First-principles data

Within PBEsol ΔSCF on r2SCAN geometries, a nearest-neighbor H_i–Se_S pair in molybdenite (molybdenum disulphide) (space group No. 194) (2H polytype, at the measured lattice, charge -1, atom: Mo with 5 S at 2.40 Å and 1 Se at 2.53 Å, 2.5 Å from the defect) (remark: such values missed their lab check, which had only other elements) is found to have a Mo 3d XPS chemical shift relative to the defect-free host of -0.28 eV.